Computed values

Q: What does r²SCAN+rVV10 on rescaled PBEsol geometries give for the surface step with line direction [1$\bar{1}$2] on the (110) plane of cubic copper (space group Fm$\bar{3}$m) (unreconstructed, monatomic height) (remark: not checked against measurements; not resolved from the numerical error)?
A: The inverse-square step repulsion constant A (A/w² contribution to the step energy per length at separation w) is -3 meV Å.

Task: estimate the DFT (PBEsol) result for the open ledge with line direction [11$\bar{2}$] on the (111)-oriented surface of cubic aluminum (space group Fm$\bar{3}$m) (unreconstructed, monatomic height) (remark: not checked against measurements; not resolved from the numerical error).
Answer: inverse-square step repulsion constant A (A/w² contribution to the step energy per length at separation w) 36 meV Å

Task: estimate the LDA on rescaled PBEsol geometries result for the surface step with line direction [001] on the (110) plane of cubic tungsten (space group Im$\bar{3}$m) (unreconstructed, monatomic height) (remark: not checked against measurements; not resolved from the numerical error).
Answer: inverse-square step repulsion constant A (A/w² contribution to the step energy per length at separation w) -235 meV Å

Q: What does LDA on rescaled PBEsol geometries give for the [0$\bar{1}$1]-oriented step edge, as found on vicinal surfaces inclined toward (100), on the (211) face of cubic molybdenum (space group Im$\bar{3}$m) (unreconstructed, monatomic height) (remark: not checked against measurements; not resolved from the numerical error)?
A: The inverse-square step repulsion constant A (A/w² contribution to the step energy per length at separation w) is -292 meV Å.

Q: What does r²SCAN+rVV10 on rescaled PBEsol geometries give for the step (edge ∥ [011]) on the (100) surface (Al termination) of cubic ruthenium aluminide (space group Pm$\bar{3}$m) (unreconstructed, monatomic height) (remark: not checked against measurements; not resolved from the numerical error)?
A: The inverse-square step repulsion constant A (A/w² contribution to the step energy per length at separation w) is 271 meV Å.

Task: estimate the r²SCAN+rVV10 on rescaled PBEsol geometries result for the close-packed ledge of type A, with a fourfold microfacet, on (111)-oriented surfaces of cubic iridium (space group Fm$\bar{3}$m) (unreconstructed, monatomic height) (remark: not checked against measurements; not resolved from the numerical error).
Answer: inverse-square step repulsion constant A (A/w² contribution to the step energy per length at separation w) 218 meV Å

Task: estimate the r²SCAN+rVV10 on rescaled PBEsol geometries result for the step along [0001] on the (10-10) surface of Ru (space group P63/mmc) (unreconstructed, one layer high) (remark: not checked against measurements; run without spin, though a magnetic state lies lower; fitted to a few narrow terraces).
Answer: inverse-square step repulsion constant A (A/w² contribution to the step energy per length at separation w) 296 meV Å

Task: estimate the DFT (PBEsol) result for the step along [001] on the (110) surface of NiAl (space group Pm-3m) (unreconstructed, one layer high) (remark: not checked against measurements; fitted to a few narrow terraces).
Answer: inverse-square step repulsion constant A (A/w² contribution to the step energy per length at separation w) 631 meV Å

Q: What does LDA on rescaled PBEsol geometries give for the close-packed ledge of type A, with a fourfold microfacet, on (111)-oriented surfaces of cubic rhodium (space group Fm$\bar{3}$m) (unreconstructed, monatomic height) (remark: not checked against measurements; not resolved from the numerical error)?
A: The inverse-square step repulsion constant A (A/w² contribution to the step energy per length at separation w) is 207 meV Å.

Q: What does r²SCAN+rVV10 on rescaled PBEsol geometries give for the step along [1-11] on the (110) surface of Ta (space group Im-3m) (unreconstructed, one layer high) (remark: not checked against measurements; run without spin, though a magnetic state lies lower; not resolved from the numerical error)?
A: The inverse-square step repulsion constant A (A/w² contribution to the step energy per length at separation w) is 449 meV Å.